Calculated properties

L21 Ni<sub>2</sub>MnSi by r²SCAN -> ħω_p 6.41 eV, v<sub>F</sub>,rms 5.99 ×10⁵ m/s, product of electrical resistivity ρ and carrier mean free path λ 7.90 ×10⁻¹⁶ Ω m², transport spin polarization 58 %
Ac<sub>2</sub>MoSbO<sub>8</sub> (P-1) by r2SCAN+U -> ΔH<sub>f</sub> -2.70 eV atom⁻¹
CrTi<sub>2</sub>V<sub>3</sub>(PO<sub>4</sub>)<sub>6</sub> (P1) by r2SCAN+U -> site-resolved magnetic moment (Cr) 2.37 Bohr magnetons
Na<sub>4</sub>InIr<sub>3</sub>S<sub>8</sub> (R-3m) by r²SCAN -> formation energy relative to the convex hull 28 meV atom⁻¹, atomisation energy per atom 4.13 eV atom⁻¹, calculated density 5.82 g/cc, heat of formation with spin-orbit effects included -0.899 eV atom⁻¹
Bi<sub>2</sub>NpMoO<sub>8</sub> (C2/m) by r2SCAN+U -> 6s orbital population per Bi atom (occupied states) 1.8, DOS-weighted average of E − E<sub>VBM</sub> over occupied Bi 6s states -8.68 eV, 6p orbital population per Bi atom (occupied states) 1.2, DOS-weighted average of E − E<sub>VBM</sub> over occupied Bi 6p states -4.87 eV, 6d orbital population per Np atom (occupied states) 1.6, DOS-weighted average of E − E<sub>VBM</sub> over occupied Np 6d states -4.70 eV
LaMgZn (P-6m2) by r²SCAN -> CIELAB lightness L* 86, CIELAB a* -5, CIELAB b* 8, C*<sub>ab</sub> 9
Cs<sub>2</sub>PrErSe<sub>4</sub> (P2/m) by r2SCAN+rVV10 -> m<sub>e</sub>*[010] 0.40 m₀, conduction-band effective mass 6° off the bc-plane normal 0.50 m₀, effective electron mass at 6° to the c direction 0.63 m₀
Li<sub>2</sub>Cu<sub>2</sub>PoO<sub>6</sub> (C2/m) by r²SCAN -> m<sub>e</sub>*[010] 0.63 m₀, out-of-plane (⊥ ab) electron effective mass m* 0.83 m₀, electron effective mass along [100] 1.9 m₀
Al<sub>2</sub>TeSe<sub>4</sub> (I4/m) by r²SCAN -> r2SCAN-calculated gap in the absence of spin-orbit effects 1.70 eV
ZrNiGe (P2<sub>1</sub>/m) by r²SCAN -> 4d orbital population per Zr atom (occupied states) 3.1, occupied Zr 4d band center relative to the Fermi level -2.63 eV, 3d orbital population per Ni atom (occupied states) 8.9, occupied Ni 3d band center relative to the Fermi level -2.21 eV, 4s orbital population per Ge atom (occupied states) 1.3, occupied Ge 4s band center relative to the Fermi level -9.60 eV
BaNiPuSe<sub>3</sub> (Cmcm) by r2SCAN+rVV10 -> ρλ along the worst axis 585 ×10⁻¹⁶ Ω m², transport spin polarization 100 %
Zr6NiP2 (P-62m) by r²SCAN -> avg. Im ε<sub>inter</sub> for λ from 800 to 2500 nm 39
HgRhF<sub>6</sub> (R-3) by r²SCAN -> mean local plus induced spin moment per Rh atom 1 Bohr magnetons
MnF<sub>3</sub> (C2/c) by HSE06 -> largest absolute integrated magnetization in any Mn atomic sphere 3.29 Bohr magnetons; vs measured: ordered moment 4 μB (monoclinic, for Mn, 4.2 K)
Gd<sub>2</sub>GeAt<sub>2</sub> (R-3m) by r2SCAN+rVV10 -> conduction-band density-of-states effective mass 1.9 m₀, N<sub>C</sub> (300 K) 6.5e+19 cm^-3, spacing of the two lowest conduction bands in the spin channel of the CBM 0.00 eV, valence-band hole effective mass 0.99 m₀, hole DOS effective mass 1.6 m₀, N<sub>V</sub> (300 K) 5.1e+19 cm^-3
Ba<sub>2</sub>Fe<sub>2</sub>Si<sub>2</sub>C (C2/m) by r²SCAN -> modulus of elasticity in shear 28.8 GPa, elastic modulus 71.1 GPa, ν 0.23, calculated density 4.98 g/cc, incompressibility K 43.6 GPa, A^U 0.89
CoGaIO<sub>6</sub> (P-31c) by r²SCAN -> energy offset ΔE to the next same-spin valence band 0.00 eV
Ba<sub>4</sub>YNp<sub>3</sub>O<sub>12</sub> (C2/m) by r²SCAN -> magnetic moment per atom 0.10 μB per atom
PtNb8S20 (C2/m) by r2SCAN+rVV10 -> density of states at the Fermi level 0.26 per eV per atom
DyCuSn (P6<sub>3</sub>mc), 119Sn Mössbauer effect by r²SCAN -> isomer shift (IS) at the Sn site relative to CaSnO<sub>3</sub> or SnO<sub>2</sub> 1.66 mm/s, Sn quadrupole splitting -0.62 mm/s, Sn-site V<sub>zz</sub> 7.49 ×10²¹ V/m², Sn quadrupolar asymmetry parameter η<sub>Q</sub> 0.00
Rb<sub>2</sub>(O<sub>2</sub>)Br<sub>2</sub> (P-3m1) by r2SCAN+rVV10 -> magnetic moment per atom 0.17 μB per atom
La3BiO4Cl4 (Amm2) by r²SCAN -> conduction-band density-of-states effective mass 3.0 m₀, N<sub>C</sub> (300 K) 1.3e+20 cm^-3, energy distance from the lowest conduction band to the next 0.18 eV, valence-band hole effective mass 2.1 m₀, hole DOS effective mass 1.8 m₀, N<sub>V</sub> (300 K) 6.3e+19 cm^-3
TiPt3Zn2 (P-3m1) by r²SCAN -> mean Bader basin volume V<sub>Bader</sub> of Ti 8.8 Å³, mean Bader basin volume V<sub>Bader</sub> of Pt 19.5 Å³, mean Bader basin volume V<sub>Bader</sub> of Zn 10.4 Å³
GdCuPb (P63mc) by r²SCAN -> electronic density of states N(E<sub>F</sub>) with SO coupling 0.10 per eV per atom
Fr<sub>2</sub>MnI<sub>5</sub> (I4mm) by r2SCAN+U+rVV10 -> ΔH<sub>f</sub> -1.15 eV atom⁻¹
Rb<sub>2</sub>CaEuBi<sub>2</sub> (P-4m2) by r2SCAN+rVV10 -> Rb-site V<sub>zz</sub> 0.33 ×10²¹ V/m², Rb quadrupolar asymmetry parameter η<sub>Q</sub> 0.43, absolute value of eQV_zz/h at the rubidium nucleus 1.07 MHz, highest NQR transition frequency for Rb 0.552 MHz, Ca-site V<sub>zz</sub> 1.39 ×10²¹ V/m², Ca quadrupolar asymmetry parameter η<sub>Q</sub> 0.00
Y<sub>2</sub>As<sub>4</sub>O<sub>9</sub> (P-1) by r²SCAN -> formation energy relative to the convex hull 8 meV atom⁻¹, atomisation energy per atom 5.25 eV atom⁻¹, calculated density 4.65 g/cc
Co<sub>3</sub>IrSe<sub>8</sub> (C2/m) by r2SCAN+rVV10 -> avg. Bader charge (Co) 0.53 e, avg. Bader charge (Ir) 0.23 e, avg. Bader charge (Se) -0.23 e
Ti<sub>2</sub>WAl (P4/mmm) by r²SCAN -> minimum Ti–W interatomic distance 2.71 angstrom, minimum Ti–Al interatomic distance 2.80 angstrom
Zr<sub>10</sub>Ga<sub>3</sub>Bi<sub>3</sub> (P-62m) by r²SCAN -> bulk modulus B 111 GPa
BaGeOF<sub>4</sub> (Pbcm) by r²SCAN -> bulk modulus B 70 GPa
MgMoB4 (P6/mmm) by r²SCAN -> Re(ε) at 633 nm -3.1, absorptive part ε<sub>2</sub> of the complex permittivity for 633 nm light 14